DFT results

PET-MAD-S 1.6 (machine-learned potential) run on Ba2Ag2HfS5 (space group C2/m) finished: Voigt–Reuss–Hill shear modulus = 28.07 GPa, Young's modulus (Voigt–Reuss–Hill average) = 72.94 GPa, Poisson's ratio (Voigt–Reuss–Hill average) = 0.299, polycrystalline longitudinal sound velocity = 4.131 km s⁻¹, transverse wave speed c_T in a polycrystalline solid = 2.211 km s⁻¹, Debye temperature from elastic constants = 254.9 K
PET-OMat-S (machine-learned potential) run on Hf2WTiO8 (space group C222) finished: Voigt–Reuss–Hill shear modulus = 44.19 GPa, Young's modulus (Voigt–Reuss–Hill average) = 122.7 GPa, Poisson's ratio (Voigt–Reuss–Hill average) = 0.388, polycrystalline longitudinal sound velocity = 5.726 km s⁻¹, transverse wave speed c_T in a polycrystalline solid = 2.450 km s⁻¹, Debye temperature from elastic constants = 346.4 K
rVV10 run on C2H6Cl2STe (space group P21) finished: Voigt–Reuss–Hill shear modulus = 3.80 GPa, Young's modulus (Voigt–Reuss–Hill average) = 10.36 GPa, Poisson's ratio (Voigt–Reuss–Hill average) = 0.364
MACE-MPA-0 (machine-learned potential) run on Co2In2Cu (space group No. 160) finished: Voigt–Reuss–Hill shear modulus = 24.44 GPa, Young's modulus (Voigt–Reuss–Hill average) = 67.53 GPa, C11 = 118.2 GPa, C12 = 80.14 GPa, C13 = 75.34 GPa, C33 = 166.3 GPa